- gaseous Mo(MeCp)(CO)2(NO)⁻, doublet, anion of: dicarbonyl(methylcyclopentadienyl)(nitrosyl)molybdenum: ωB97X-D3(BJ) C-Mo-N angle 96 degrees, MeCp-Mo-N angle 122 degrees